Simulation summary

GGA-PBEsol run on wurtzite AlN [P63mc], -2.4% uniaxial strain along [11-20], other dimensions held finished: mean distance to the nearest neighbour = 1.873 Å, shortest distance from N to its first shell of neighbours = 1.873 Å, longest distance from N to its first shell of neighbours = 1.893 Å
GGA-PBEsol run on Ag2TaNbO6 [R3, No. 146], +2% (0001) biaxial strain, out-of-plane dimension fixed finished: mean distance to the nearest neighbour = 2.032 Å, shortest distance from Ta to its first shell of neighbours = 1.933 Å, longest distance from Ta to its first shell of neighbours = 2.103 Å
r²SCAN run on SnGeBi4Se8, 2D sheet, -1.2% equibiaxial in-plane strain finished: mean distance to the nearest neighbour = 2.815 Å, height between the outermost atoms = 11.16 Å, shortest distance from Bi to its first shell of neighbours = 2.833 Å, longest distance from Bi to its first shell of neighbours = 3.079 Å
GGA-PBEsol run on Ta2O5 [Pmm2, No. 25], +4.5% [100]/[001] shear strain finished: mean distance to the nearest neighbour = 1.929 Å, shortest distance from Ta to its first shell of neighbours = 1.915 Å, longest distance from Ta to its first shell of neighbours = 2.329 Å
rev-vdW-DF2 run on Bi2CoNiO6 [P4mm], +2% uniaxial strain along [001], other dimensions held finished: mean distance to the nearest neighbour = 1.986 Å, shortest distance from Co to its first shell of neighbours = 1.830 Å, longest distance from Co to its first shell of neighbours = 1.885 Å
GGA-PBEsol run on Cu2AsCl [P3m1, No. 156], +2% (0001) biaxial strain, out-of-plane dimension fixed finished: mean distance to the nearest neighbour = 2.378 Å, shortest distance from Cl to its first shell of neighbours = 2.270 Å, longest distance from Cl to its first shell of neighbours = 2.500 Å
LDA run on Y6ScInN8 [C2/m, No. 12], +2.4% strain along the [001] axis, no transverse cell relaxation finished: mean distance to the nearest neighbour = 2.364 Å, shortest distance from N to its first shell of neighbours = 2.300 Å, longest distance from N to its first shell of neighbours = 2.471 Å
LDA run on Sn4SSeTe2 [C2/m, No. 12], in the unit cell of Ge4SSeTe2 finished: mean distance to the nearest neighbour = 2.748 Å, mean distance from the Sn site to its 6 nearest neighbours = 2.816 Å
GGA-PBEsol run on SrBaRu2O6 [P4/mmm], -1.5% biaxial strain in the (001) plane, other dimensions held finished: mean distance to the nearest neighbour = 2.108 Å, shortest distance from Sr to its first shell of neighbours = 2.722 Å, longest distance from Sr to its first shell of neighbours = 2.749 Å
GGA-PBEsol run on NbV3O8 [Pmmm, No. 47], +4.5% [100]/[010] shear strain finished: mean distance to the nearest neighbour = 1.925 Å, shortest distance from O to its first shell of neighbours = 1.905 Å, longest distance from O to its first shell of neighbours = 1.979 Å
r²SCAN run on Ba2ZrPbO6 [P4/mmm, No. 123], in the unit cell of Ba2TiPbO6 finished: mean distance to the nearest neighbour = 2.233 Å, mean distance from the Zr site to its 6 nearest neighbours = 2.061 Å
GGA-PBEsol run on ordered Sc0.75In0.25N [C2/m, No. 12], +2% (001) biaxial strain, out-of-plane dimension fixed finished: mean distance to the nearest neighbour = 2.234 Å, shortest distance from In to its first shell of neighbours = 2.323 Å, longest distance from In to its first shell of neighbours = 2.359 Å
GGA-PBEsol run on wurtzite GaSb [P63mc, No. 186], +2.4% strain along the [11-20] axis, no transverse cell relaxation finished: mean distance to the nearest neighbour = 2.657 Å, shortest distance from Sb to its first shell of neighbours = 2.657 Å, longest distance from Sb to its first shell of neighbours = 2.672 Å
r²SCAN run on Mg3CdZn4O8 [Pm, No. 6], +2.4% (001) biaxial strain, out-of-plane dimension fixed finished: mean distance to the nearest neighbour = 2.007 Å, shortest distance from Cd to its first shell of neighbours = 2.192 Å, longest distance from Cd to its first shell of neighbours = 2.266 Å
PBE+D3(BJ) run on TiMoS3Se [P3m1, No. 156], -1.5% strain along the [11-20] axis, no transverse cell relaxation finished: mean distance to the nearest neighbour = 2.418 Å, shortest distance from Se to its first shell of neighbours = 2.535 Å, longest distance from Se to its first shell of neighbours = 2.546 Å
rVV10 run on MoReS4 [P-6m2, No. 187], in the unit cell of MoReSe4 finished: mean distance to the nearest neighbour = 2.456 Å, mean distance from the S site to its 3 nearest neighbours = 2.456 Å